First-principles data

With r2SCAN, we obtain for hexagonal CaCu2Ge (P6_3/mmc) an imaginary part of the interband dielectric function at 0.5 eV of 31, an imaginary part of the interband dielectric function at 0.75 eV of 19, an imaginary part of the interband dielectric function at 1 eV of 11, an imaginary part of the interband dielectric function at 1.25 eV of 12, an imaginary part of the interband dielectric function at 1.5 eV of 13 and an imaginary part of the interband dielectric function at 2 eV of 12.

With r2SCAN, we obtain for tetragonal YCu8Ga4 (I4/mmm) an imaginary part of the interband dielectric function at 0.5 eV of 103, an imaginary part of the interband dielectric function at 0.75 eV of 56, an imaginary part of the interband dielectric function at 1 eV of 46, an imaginary part of the interband dielectric function at 1.25 eV of 40, an imaginary part of the interband dielectric function at 1.5 eV of 27 and an imaginary part of the interband dielectric function at 2 eV of 15.